Simulation summary

PBEsol predicts that PbGe3 [No. 160] has a formation energy of 0.20 eV/atom.
PBEsol gives CuSnCl3 [No. 6] (remark: doubtful) a static dielectric constant of 16.3.
HSE06 gives CrPt4NiP [No. 123] a density of states within about 0.2 eV of the Fermi level of 0.366 states/eV per atom, a spin polarisation near the Fermi level of 31.20 % and a largest spin moment on one atom of 3.365 μB.
PBEsol gives ordered AlP0.625Sb0.375 [No. 38] a lowest optical phonon at the zone centre (negative if imaginary) of 46.41 cm⁻¹.
PBEsol predicts that Hf3IrPdIn3 [No. 174] has a formation energy of -0.58 eV/atom.
PET-OMat-S (machine-learned potential) gives PdSi2 [No. 12] a formation energy of -0.18 eV/atom.
r²SCAN+D3(BJ) predicts that VReSe3Te [No. 6] ((001)-plane biaxial strain: -1%) has a lattice constant a of 5.918 Å, a lattice constant b of 3.251 Å, a lattice constant c of 6.629 Å, a density of 7.835 g/cm³, a mean distance to the nearest neighbour of 2.507 Å and a shortest distance from Se to its first shell of neighbours of 2.429 Å.
PET-OMat-S (machine-learned potential) gives NdZnIn3 [No. 107] an elastic constant C44 of 12.15 GPa, a Poisson's ratio (Hill average) of 0.388, a longitudinal speed of sound in a polycrystal of 3.096 km/s, a transverse speed of sound in a polycrystal of 1.325 km/s and an elastic Debye temperature of 152.3 K.
r2SCAN predicts that CrTi2NbN4 [No. 8] (120° spin spiral) has a density of states within about 0.4 eV of the Fermi level of 0.385 states/eV per atom, a largest spin moment on one atom of 2.281 μB and an energy relative to the parallel start of 31.03 meV per Cr atom.
PET-OMat-S (machine-learned potential) gives TiPt2Se3Te3 [P3m1] (remark: doubtful: it includes the strain energy of another functional's geometry) a formation energy of -0.54 eV/atom.
vdW-DF-cx predicts that ordered AlAs0.4Sb0.6 [No. 160] has a calculated band gap of 0.44 eV.
TPSSh predicts that Nb2Rh2AlSb [No. 122] (same cell size and shape as Nb2Rh2InSb) has a calculated smallest direct gap of 0.739 eV.
r²SCAN+rVV10 gives Ni5AlSe2 [No. 139] ((001)-plane biaxial strain: +2.25%) a volume of 14.6 Å³/atom.
PBEsol predicts that Ta8NbV5 [No. 6] (-2% [100] uniaxial strain) has a density of states within about 0.4 eV of the Fermi level of 1.443 states/eV per atom, an energy relative to the unstrained cell of 2.663 meV/atom and a uniaxial stress, positive in tension of -2.593 GPa.
r2SCAN predicts that Ti3Ir2NiPb2Si [No. 38] (same cell size and shape as Ti3Ir2NiGa2Si) has a mean distance to the nearest neighbour of 2.451 Å and a mean distance from the Pb site to its 12 nearest neighbours of 2.806 Å.
PET-OMAD-S (machine-learned potential) gives CaLaAuZn [No. 216] a volume of 24.4 Å³/atom.